1. CoCuInBi (space group Pmc21), (010) surface, 16.4 Å film: vdW-DF2 electron work function 4.34 eV
2. CaAg₂S₂(112̄0) surface (space group P3̄m1, no. 164), 6.2-Å-thick slab: hybrid DFT (HSE06) CBM depth below vacuum 3.31 eV
3. BaBiS₂F(100) surface (space group P4/nmm, no. 129), 4.2-Å-thick slab: DFT-LDA CBM depth below vacuum 4.58 eV
4. MgHgZn2Te2Se2 (space group P1): hybrid DFT (HSE06) formation energy per atom -0.74 eV per atom
5. Rh₅Ni, (110) surface slab, film thickness ~8 Å, {100}-oriented with respect to the parent cubic axes, Pt in place of the outermost Ni: optB88-vdW electron work function 5.26 eV
6. Mg3Au2Ag2 (space group R-3m), (10-11) surface, 11.7 Å film: hybrid DFT (HSE06) computed energy gap 0.00 eV
7. LaYFe₂CGe₂(010) surface (space group Cm, no. 8), 6.0-Å-thick slab: PET-OMat-S (machine-learned potential) surface energy σ 1.59 J/m2
8. wolframite-type ScTaO₄, Mo-on-Ta substitution (Mo_Ta), 1 out of 4: hybrid DFT (HSE06) computed HOMO-LUMO energy gap ΔEHL 2.134 eV, total spin moment per cell 1 Bohr magnetons, maximum local spin moment 0.461 Bohr magnetons